Computed values

Calculations on an Y substitutional on Al complexed with a Cl substitutional on O (Y(Al)–Cl(O)) in sapphire (Al2O3) (charge +2, spin 1/2, about C1 symmetry, nucleus: Cl with 3 Al at 2.15 to 2.25 Å and 1 Y at 2.55 Å, part of the defect, 6.12 Å from the atom with the most spin) with HSE (remark: the isotropic part lacks core polarization; in a test radical the isotropic part was over 25% off the all-electron value) yield a ³⁵Cl HFC tensor principal component (smallest in magnitude) of -0.04 MHz, a ³⁵Cl HFC tensor principal component (intermediate in magnitude) of -0.06 MHz and a ³⁵Cl A-tensor eigenvalue with the largest absolute value of 1.61 MHz.